When Co5NiCu in I4mm is calculated with r2SCAN, the N(E) within ~0.2 eV of E_F is 0.762 states/eV per atom, the spin polarisation near the Fermi level is -67.76 % and the highest spin moment of any atom is 1.902 μ_B. When Lu₂C in No. 164 (same cell size and shape as Sc₂C) is calculated with HSE06, the N(E) within ~0.2 eV of E_F is 0.383 states/eV per atom and the mean Fermi speed is 3.192 10⁵ m/s.